DFT results

| Compound | Case | Theory | Remark | Size of the quadrupole coupling C_Q of ²H (mean over the 4 sites where its O is bonded to 1 In, 1 Ga and 1 Zn) [MHz] | Size of the quadrupole coupling C_Q of ²H (mean over the 4 sites where its O is bonded to 1 In and 2 Zn) [MHz] |
|---|---|---|---|---|---|
| amorphous In-Ga-Zn-O (In:Ga:Zn = 2:1:1) | hydroxyl's H at interstitial H (charge -1; with two electrons trapped on metals) | r²SCAN | such values missed their lab check, which had only other elements; a learned potential made the glass; most sites may ionize in a larger cell; some sites aren't minima in HSE06; most sites include a lasting rearrangement of the glass; most sites are probably less stable than at charge +1 | 0.261 | 0.214 |